Computed values

Zr2WSiO8 [R3m, rhombohedral], +0.75% uniaxial strain parallel to [0001]; r2SCAN; volume 26.0 Å³ per atom
CaZn3O4 [Amm2, orthorhombic], under biaxial strain of +2% in the (010) plane; PBEsol; volume 13.8 Å³ per atom
PtPd2NiSi4 [Pm, monoclinic], under biaxial strain of +2% in the (010) plane; PBEsol; volume 14.1 Å³ per atom
ordered SnS1.75Te0.25 [P3m1, trigonal], under biaxial strain of -1.5% in the (0001) plane; r²SCAN+D3(BJ); volume 23.6 Å³ per atom
RuNiSi2 [P2_1, monoclinic], -0.8% uniaxial strain parallel to [001]; PBEsol; volume 11.9 Å³ per atom
ordered Zn2Ge0.5Si0.5O4 [I-4, tetragonal]; PBEsol; volume 11.7 Å³ per atom
ScYN2 [R-3m, rhombohedral]; PET-OMat-S (machine-learned potential); volume 13.1 Å³ per atom
MnCo7 [P4/mmm, tetragonal], +1.5% uniaxial strain parallel to [100]; PET-OMat-S (machine-learned potential); volume 11.1 Å³ per atom
HfTiGe2O8 [Pm]; PBEsol; volume 16.8 Å³ per atom
BiGaO3 [Pm-3m, cubic]; PBEsol; volume 11.4 Å³ per atom
Mo6PtAl [Pm-3, cubic], -1.5% uniaxial strain parallel to [110]; PET-OMat-S (machine-learned potential); volume 15.5 Å³ per atom
TiHfCN [P4/mmm, tetragonal]; RPBE; volume 11.4 Å³ per atom
SrAl2NbO6 [I-42m, tetragonal]; SevenNet-l3i5 (machine-learned potential); volume 10.3 Å³ per atom
ordered W0.5Mo0.5O3 [P2_1, monoclinic], +2% uniaxial strain parallel to [100]; PBEsol; volume 13.8 Å³ per atom
ordered Ga0.75Al0.25N [Cm, monoclinic], under biaxial strain of +2% in the (100) plane; PET-MAD-S 1.6 (machine-learned potential); volume 11.5 Å³ per atom
ordered Ge0.25Si0.75 [R3m, rhombohedral], at 4 GPa; PBEsol; volume 19.9 Å³ per atom